Calculated properties

Within r²SCAN, an Ir dopant on a Pt site in Ti₂Pt₂InBi (Fdd2) (1 out of 8) is found to have a lattice constant a of 8.850 Å, a lattice constant b of 8.842 Å, a lattice constant c of 12.56 Å, a mean distance from the doped site to its 8 nearest neighbours of 2.683 Å and a change in volume per atom of -0.113 %.
Co₃Si (1 1 0) (Cmcm) (14.2-Å-thick slab) was studied in BLYP (remark: doubtful: it includes the strain energy of another functional's geometry), where its surface energy equals 1.4 J/m2.
A Ti dopant on a Hf site in CuInHfO₄ (Pmc2₁) (1 out of 4) was studied in HSEsol, where its net spin moment of the cell equals 0.222 μB and its largest spin moment on one atom equals 0.095 μB.
Within GGA-PBEsol, PtGeS₂Se (C2/m) (remark: doubtful: it includes the strain energy of another functional's geometry) is found to have an energy of formation of -0.3 eV/atom.
Y₂Ga₂Se (11-20) (R-3m) (8.2-Å-thick slab) was studied in WC, where its work function equals 3.7 eV.
In₂GeSTe₂ (1 1 0) (I4mm) (8.9-Å-thick slab) was studied in r²SCAN, where its mean distance to the nearest neighbour equals 2.728 Å, its distance between the film's outermost nuclei equals 6.728 Å and its shortest distance between two atoms equals 2.319 Å.
Within DFT-LDA, In substituting for Ga in Mg2Ga2Al3 (C2/m) (1 in 8) is found to have a density of states within about 0.4 eV of the Fermi level of 0.318 states/eV per atom.
Within BEEF-vdW, Mn₃FeNi₁₂ (Cmmm) is found to have a density of states within about 0.4 eV of the Fermi level of 0.892 states/eV per atom, a spin polarisation near the Fermi level of -12.61 % and a largest spin moment on one atom of 3.339 μB.